First-principles data

Q: What does r2SCAN give for Ca4Bi2O (I4/mmm) (+1.5% shear strain between [100] and [001])?
A: The elastic strain energy is 0.529 meV/atom and the tangential stress is 0.427 GPa.